According to r²SCAN, Ba3Ge6O12N2 (#147) has a G-modulus of 30.3 GPa, a Young's modulus of 79.0 GPa, a negative ratio of transverse to axial strain of 0.30, a calculated density of 5.10 g/cm^3, a bulk modulus −V(∂P/∂V) of 64.9 GPa and a universal anisotropy factor A_U of 1.9.

According to r²SCAN, AlZn2IrSc4 (#166) has an ε′(633 nm) of 0.46 and an optical dielectric constant (imaginary part, 633 nm) of 21.

At the r²SCAN level, Bi3Sr4F17 (#1) shows a Bi 6s PDOS per atom integrated over occupied states of 1.9, an occupied Bi 6s band center relative to the valence band maximum of -6.95 eV, a Bi 6p PDOS per atom integrated over occupied states of 0.9, an occupied Bi 6p band center relative to the valence band maximum of -4.03 eV, a F 2p PDOS per atom integrated over occupied states of 5.7 and an occupied F 2p band center relative to the valence band maximum of -2.51 eV.

According to r²SCAN, Sn2Al3AuCa3 (#189) has a density of states at the Fermi level with spin-orbit coupling of 0.17 per eV per atom.

At the r2SCAN+U+rVV10 level, VSn2Br6 (#14) shows a shortest V–Br bond length of 2.63 Å and a shortest Sn–Br bond length of 2.76 Å.

At the HSE level, PuMgPb2O8 (#65) shows a calculated energy gap of 2.6 eV.

According to r2SCAN+rVV10, AuNiTe2 (#166) has a magnetization M of 0.0 μB/atom.

At the r²SCAN level, Fe2As3 (#167) shows an average spin moment per Fe atom including induced moments of 1.55 μB.

According to r²SCAN, Nb5Ge3B (#193) has an interband contribution to ε_2 at 0.5 eV of 72, an interband contribution to ε_2 at 0.75 eV of 60, an interband contribution to ε_2 at 1 eV of 43, an interband contribution to ε_2 at 1.25 eV of 31, an interband contribution to ε_2 at 1.5 eV of 25 and an interband contribution to ε_2 at 2 eV of 22.

At the r²SCAN level, Sn4Cu2Ca3 (#12) shows a (ρλ)_max (worst transport axis) of 53.6 ×10⁻¹⁶ Ω m².

At the r²SCAN level, Zr3Rh2IrAl3 (P-62m) shows a G-modulus of 41.1 GPa, a Young's modulus of 114 GPa, a negative ratio of transverse to axial strain of 0.38, a calculated density of 8.05 g/cm^3, a bulk modulus −V(∂P/∂V) of 164 GPa and a universal anisotropy factor A_U of 3.9.

According to r²SCAN, GaCo4Se8 (#216) has an elastic stiffness constant C11 of 101 GPa, an elastic stiffness constant C12 of 56.3 GPa and an elastic stiffness constant C44 of 15.8 GPa.

According to r²SCAN, CuLa4 (#87) has a (ρλ)_max (worst transport axis) of 19.6 ×10⁻¹⁶ Ω m².

According to r²SCAN, La3Au2Ga4 (C2/m) (remark: metallic, and in good metals electrons carry most of the heat) has a bulk-to-shear modulus ratio of 1.81, a longitudinal acoustic velocity of 3.88 km/s, a shear wave velocity of 2.19 km/s, a v_m of 2.44 km/s, a Debye temperature (Θ_D) of 253 K and a theoretical minimum κ_L of 0.56 W/(m·K).

According to r2SCAN+rVV10, (C6H8N4)Cl2 (C2/m) has a G-modulus of 5.7 GPa, a Young's modulus of 15.1 GPa, a negative ratio of transverse to axial strain of 0.34, a calculated density of 1.57 g/cm^3, a bulk modulus −V(∂P/∂V) of 12.4 GPa and a universal anisotropy factor A_U of 10.

At the r²SCAN level, In2Au2Pd3 (#12) shows an interband contribution to ε_2 at 3 eV of 9.8 and an interband contribution to ε_2 at 5 eV of 6.1.